transition-state theory on r2SCAN+rVV10 gives the reaction In-O + H2 → In-H + H-O of one molecule with one In-O bond in amorphous InGaZnO4 (at one 2.18 Å bond picked as typical, with the attacked In bonded to 5 O, and the leaving O to 1 Ga, 1 Zn and 1 In at angles of 114° and 126° to the bond) (remark: not checked against measurements; a learned potential made the glass; reducing the cations instead may be far more favourable; no tunnelling or back reaction) a log10(A/s⁻¹) at 25 °C (ZPE term included in A) of 14.6, a log10(A/s⁻¹) at 400 °C (ZPE term included in A) of 13.7 and a log10(A/s⁻¹) at 900 °C (ZPE term included in A) of 13.4.
transition-state theory on r2SCAN+rVV10 predicts that the reaction B-O + H2 → B-H + H-O of one molecule with one B-O bond in borosilicate glass with an atomic ratio B:Si = 4:15 (modeled as Si30B8O72) (one site picked for a low-lying product, d(B–O) = 1.38 Å, ∠B–O–B = 130°, attacked B bound to 3 O, leaving O to 2 B) (remark: not checked against measurements; the glass is a bond-switching model; no tunnelling or back reaction) has a log10(A/s⁻¹) at 25 °C (ZPE term included in A) of 8.6, a log10 rate coefficient (s⁻¹, molecule already at the bond, 400 °C) of -6.2, a log₁₀ k_eff (effective rate per bond in s⁻¹, equilibrium with 1 bar gas, 400 °C) of -8.1, a log10(A/s⁻¹) at 400 °C (ZPE term included in A) of 8.6, a log10 rate coefficient (s⁻¹, molecule already at the bond, 900 °C) of -0.1 and a log₁₀ k_eff (effective rate per bond in s⁻¹, equilibrium with 1 bar gas, 900 °C) of -1.9.
transition-state theory on r2SCAN+rVV10 predicts that the reaction B-O + CH3OH → B-OCH3 + H-O of one molecule with one B-O bond in borophosphosilicate glass (Si28B6P4O75, B:P:Si = 3:2:14) (for cleavage of an individual 1.38 Å B–O bond chosen for a low-lying transition state, target B bearing 3 O, departing O shared by 1 B and 1 Si, bridging angle 127°) (remark: not checked against measurements; the glass is a bond-switching model; no tunnelling or back reaction) has a log10(A/s⁻¹) at 900 °C (ZPE term included in A) of 12.9.
transition-state theory on r2SCAN+rVV10 gives the reaction Ge-Se + H2O → Ge-OH + H-Se of one molecule with one Ge-Se bond in amorphous GeSe (at one 2.43 Å bond picked for a low transition state, with the attacked Ge bonded to 2 Se and 2 Ge, and the leaving Se to 2 Ge at an angle of 94° to the bond) (remark: not checked against measurements; a learned potential made the glass; the highest of 2 saddles; no tunnelling or back reaction) a log10(A/s⁻¹) at 25 °C (ZPE term included in A) of 14.2, a log10 rate coefficient (s⁻¹, molecule already at the bond, 400 °C) of 8.0, a log₁₀ k_eff (effective rate per bond in s⁻¹, equilibrium with 1 bar gas, 400 °C) of 2.1, a log10(A/s⁻¹) at 400 °C (ZPE term included in A) of 13.1, a log10 rate coefficient (s⁻¹, molecule already at the bond, 900 °C) of 9.8 and a log₁₀ k_eff (effective rate per bond in s⁻¹, equilibrium with 1 bar gas, 900 °C) of 3.4.
transition-state theory on r2SCAN+rVV10 gives the reaction Si-C + H2S → Si-SH + H-C of one molecule with one Si-C bond in organosilicate glass (SiCOH) with CH2 as a quarter of its bridges (modelled as Si32C16O48H32) (at one 1.85 Å bond picked for a low transition state, with the attacked Si bonded to 2 O and 2 C, and the leaving C to 2 H and 2 Si at angles of 106°, 111° and 114° to the bond) (remark: not checked against measurements; the glass is a bond-switching model; no tunnelling or back reaction) a log10(A/s⁻¹) at 25 °C (ZPE term included in A) of 12.7, a log10 rate coefficient (s⁻¹, molecule already at the bond, 400 °C) of -5.5, a log₁₀ k_eff (effective rate per bond in s⁻¹, equilibrium with 1 bar gas, 400 °C) of -8.3, a log10(A/s⁻¹) at 400 °C (ZPE term included in A) of 12.2, a log10 rate coefficient (s⁻¹, molecule already at the bond, 900 °C) of 1.9 and a log₁₀ k_eff (effective rate per bond in s⁻¹, equilibrium with 1 bar gas, 900 °C) of -2.3.
transition-state theory on r2SCAN+rVV10 gives the reaction Ge-Se + HBr → Ge-Br + H-Se of one molecule with one Ge-Se bond in GeSe2 glass (representative scissile bond of 2.36 Å, attacked Ge center 4-fold coordinated by Se, departing Se 2-fold by Ge with a bond angle of 102°) (remark: not checked against measurements; a learned potential made the glass; no tunnelling or back reaction) a log10(A/s⁻¹) at 25 °C (ZPE term included in A) of 13.1, a log10 rate coefficient (s⁻¹, molecule already at the bond, 400 °C) of 9.7, a log₁₀ k_eff (effective rate per bond in s⁻¹, equilibrium with 1 bar gas, 400 °C) of -2.7, a log10(A/s⁻¹) at 400 °C (ZPE term included in A) of 13.0, a log10 rate coefficient (s⁻¹, molecule already at the bond, 900 °C) of 11.1 and a log₁₀ k_eff (effective rate per bond in s⁻¹, equilibrium with 1 bar gas, 900 °C) of 0.9.
transition-state theory on r2SCAN+rVV10 predicts that the reaction Sr-O + NH3 → Sr-NH2 + H-O of one molecule with one Sr-O bond in SrTiO3 glass (at one 2.5 Å bond picked as typical, with the attacked Sr bonded to 8 O, and the leaving O to 1 Ti and 4 Sr at angles of 87°, 95°, 104° and 105° to the bond) (remark: not checked against measurements; a learned potential made the glass; other bonds change too; includes the molecule's move from another atom, where it may react more easily; the attacked bond doesn't fully break; no tunnelling or back reaction) has a log10(A/s⁻¹) at 25 °C (ZPE term included in A) of 15.8, a log10(A/s⁻¹) at 400 °C (ZPE term included in A) of 14.5 and a log10(A/s⁻¹) at 900 °C (ZPE term included in A) of 14.2.
transition-state theory on r2SCAN+rVV10 predicts that the reaction Si-O + HCl → Si-Cl + H-O of one molecule with one Si-O bond in Si40O70 model of amorphous SiOₓ with x = 1.75 (one Si–O–Si linkage of 146° picked for low TS energy, reacting bond 1.65 Å, with 3 O and 1 Si on the attacked Si and 2 Si on the leaving O) (remark: not checked against measurements; the glass is a bond-switching model; rough, as the saddle's unstable mode wasn't resolved; no tunnelling or back reaction) has a log10(A/s⁻¹) at 900 °C (ZPE term included in A) of 11.6.
transition-state theory on r2SCAN+rVV10 predicts that the reaction Si-N + H2S → Si-SH + H-N of one molecule with one Si-N bond in Si2N2O glass (cleavage of one 1.72 Å bond selected for a low-lying TS, attacked Si coordinated to 1 O and 3 N, departing N to 3 Si at 87° and 122° relative to the cleaved bond) (remark: not checked against measurements; a learned potential made the glass; rough, as the saddle's unstable mode wasn't resolved; the attacked bond doesn't fully break; no tunnelling or back reaction) has a log10(A/s⁻¹) at 900 °C (ZPE term included in A) of 12.4.
transition-state theory on r2SCAN+rVV10 predicts that the reaction Ge-S + HCl → Ge-Cl + H-S of one molecule with one Ge-S bond in amorphous GeS2 (at one 2.27 Å bond picked as typical, with the attacked Ge bonded to 4 S, and the leaving S to 2 Ge at an angle of 82° to the bond) (remark: not checked against measurements; a learned potential made the glass; a higher saddle may lie on the way; no tunnelling or back reaction) has a log10(A/s⁻¹) at 900 °C (ZPE term included in A) of 12.4.
transition-state theory on r2SCAN+rVV10 gives the reaction Si-C + HBr → Si-Br + H-C of one molecule with one Si-C bond in amorphous SiOCN containing 11 atomic percent hydrogen (modeled as Si40O40N18C10H14) (one typical site, d(Si–C) = 1.86 Å, ∠Si–C–X = 109°, 110° and 112° to this bond, attacked Si coordination 2 O + 1 N + 1 C, leaving C coordination 2 H + 2 Si) (remark: not checked against measurements; the glass is a bond-switching model; the highest of 2 saddles; a higher saddle may lie on the way; no tunnelling or back reaction) a log10(A/s⁻¹) at 25 °C (ZPE term included in A) of 12.7, a log10 rate coefficient (s⁻¹, molecule already at the bond, 400 °C) of -3.0, a log₁₀ k_eff (effective rate per bond in s⁻¹, equilibrium with 1 bar gas, 400 °C) of -5.5, a log10(A/s⁻¹) at 400 °C (ZPE term included in A) of 12.3, a log10 rate coefficient (s⁻¹, molecule already at the bond, 900 °C) of 3.4 and a log₁₀ k_eff (effective rate per bond in s⁻¹, equilibrium with 1 bar gas, 900 °C) of -0.7.
transition-state theory on r2SCAN+rVV10 predicts that the reaction Si-N + HCl → Si-Cl + H-N of one molecule with one Si-N bond in Si4O5N2 glass (one representative 1.71 Å bond, attacked Si coordinated by 1 O and 3 N, leaving N by 3 Si at 113° and 119° to that bond) (remark: not checked against measurements; a learned potential made the glass; the highest of 2 saddles; the attacked bond doesn't fully break; no tunnelling or back reaction) has a log10(A/s⁻¹) at 900 °C (ZPE term included in A) of 12.8.